Computed values

Task: estimate the r2SCAN+rVV10 result for a top Al atom (originally bonded to 5 F) carrying 2 hfac (the surface has 2 F fewer) on amorphous-phase AlF<sub>3</sub> (simulation cell with a 1.39 nm² cross-section parallel to the surface) (remark: crowded by its periodic images; one site of one small amorphous model).
Answer: Bader atomic charge of Al 2.65 e, total ligand charge from Bader analysis -1.74 e, distance the Al atom is displaced outwards 0.34 Å, shortest bond length between the Al atom and the surface 1.81 Å and N<sub>b</sub>(Al–surface), remaining 3

Task: estimate the DFT-r2SCAN result for the Al interstitial (Al<sub>i</sub>) in HZO (HfZrO<sub>4</sub>) in P2<sub>1</sub> (alloy with an ordered atomic arrangement).
Answer: Bader charge on Al for defect charge state q = +3 2.58 e, Bader charge on Al for defect charge state q = +1 1.92 e, Bader charge on Al for defect charge state q = 0 1.95 e and Bader charge on Al for defect charge state q = -1 2.00 e

Task: estimate the DFT-r2SCAN result for Al on Ti's site in tetragonal PbTiO3 in P4mm (remark: this charge state isn't settled).
Answer: Bader charge on Al for defect charge state q = +1 2.59 e

Q: What does r2SCAN+rVV10 give for a top Al atom (originally bonded to 3 F and 3 O) carrying 2 hfac (the surface has 2 F fewer) on fluorinated α-Al<sub>2</sub>O<sub>3</sub>(0001) with 10.2 F/nm² (reconstructed surface, 1.37 nm² cell) (remark: a state may be metastable; the starting site has a lower form; the surface has many rebuilt forms, and lower ones may exist)?
A: The Bader atomic charge of Al is 2.60 e, the total ligand charge from Bader analysis is -1.77 e, the distance the Al atom is displaced outwards is -0.11 Å, the shortest bond length between the Al atom and the surface is 1.82 Å and the N<sub>b</sub>(Al–surface), remaining is 3.

Q: What does DFT-r2SCAN give for the Al interstitial (Al<sub>i</sub>) in tetragonal BTO in P4mm (remark: the perfect host is probably unstable at 0 K)?
A: The Bader charge on Al for defect charge state q = +3 is 2.54 e.

Q: What does LAK give for Al substituting for N in a TiN(111)/monoclinic HfO<sub>2</sub>(001)/TiN(111) stack (electrode surface layer at interface 1, local coordination 6×Ti, areal concentration 6.3×10¹³ cm⁻²) (remark: one site in one model; the defect moves or rebonds away from this site)?
A: The q<sub>B</sub>(Al), the net Bader charge is 0.48 e.

Task: estimate the r2SCAN+rVV10 result for an Al dopant on a B site (AlB) in h-boron nitride in P6<sub>3</sub>/mmc.
Answer: Bader charge on Al for defect charge state q = 0 2.52 e and Bader charge on Al for defect charge state q = -2 2.38 e

Q: What does r2SCAN+rVV10 give for the Al interstitial (Al<sub>i</sub>) in CdI2-type hafnium disulphide?
A: The Bader charge on Al for defect charge state q = +3 is 2.39 e.

Task: estimate the r2SCAN+rVV10 result for Al on Mo's site in 2H-MoS2 in P63/mmc.
Answer: Bader charge on Al for defect charge state q = -2 2.39 e and Bader charge on Al for defect charge state q = -3 2.39 e

Q: What does DFT-HSE06 give for substitutional Al at the Ti site in an amorphous HfO<sub>2</sub> stack between Ti<sub>3</sub>AlC(001) electrodes (first atomic layer on the electrode side of interface 1, site bound to 4 Al, 1 C and 1 O, 7.2×10¹³ defects/cm²) (remark: one site in one model; run without spin)?
A: The q<sub>B</sub>(Al), the net Bader charge is 1.46 e.

Q: What does LAK give for Al on Ru's site in a stack of amorphous Al2O3 between Ru(0001) electrodes (in the electrode's outer plane at interface 1, at a site bonded to 1 O + 9 Ru, 10.5×10¹³ per cm²) (remark: one site in one model)?
A: The q<sub>B</sub>(Al), the net Bader charge is 2.14 e.

Task: estimate the DFT-r2SCAN result for an Al dopant on a Ga site (AlGa) in α-gallium(III) oxide in R-3c.
Answer: Bader charge on Al for defect charge state q = 0 2.60 e

Q: What does DFT-PBEsol give for Al on Mo's site in a stack of amorphous SiO2 between Mo(110) electrodes with 1.8 more O per nm² (in the electrode's outer plane at interface 1, at a site bonded to 6 Mo + 2 O, 8.9×10¹³ per cm²) (remark: one site in one model)?
A: The q<sub>B</sub>(Al), the net Bader charge is 1.34 e.

Task: estimate the r2SCAN+rVV10 result for a neutral Al atom on Si's site in H-covered 4H-SiC(000-1) (cell cross-section 0.98 nm² parallel to the surface).
Answer: Bader charge of the Al atom (in the second atomic layer) 2.40 e, Bader charge of the Al atom (in the fourth atomic layer) 2.40 e and Bader charge of the Al atom (in the sixth atomic layer) 2.40 e

Q: What does r2SCAN+rVV10 give for a top Al atom (originally bonded to 4 F and 2 O) carrying 2 NMe2 (the surface has 2 F fewer) on amorphous-phase AlOF (reconstructed surface, 1.39 nm² cell) (remark: one site of one small amorphous model)?
A: The Bader atomic charge of Al is 2.58 e, the total ligand charge from Bader analysis is -1.59 e, the distance the Al atom is displaced outwards is 0.10 Å, the shortest bond length between the Al atom and the surface is 1.86 Å and the N<sub>b</sub>(Al–surface), remaining is 4.

Task: estimate the DFT-HSE06 result for Al in place of N in the a-Al<sub>2</sub>O<sub>3</sub> stack between TiN(001) electrodes, with an added 5.2 O/nm² (distance 2.1 Å to the electrode's outermost atomic plane, interface 1, bonds to 5 Ti, 8.6×10¹³ cm⁻²) (remark: one site in one model; the defect moves or rebonds away from this site; includes another atom's leaving its site).
Answer: q<sub>B</sub>(Al), the net Bader charge 2.58 e